Computed values

GaSb (F-43m) with Pb on 3.12% of the Ga sites (5.5×10²⁰ cm⁻³), periodic array of neutral dopants, at the undoped r2SCAN+rVV10 lattice, no spin-orbit coupling by LAK on r²SCAN geometries (remark: not checked against measurements; its carriers are neither clearly free nor bound) -> Pb-projected weight of the conduction-band edge 2.3 %, minority-minus-majority spin splitting of the conduction band minimum (CBM) 0.020 eV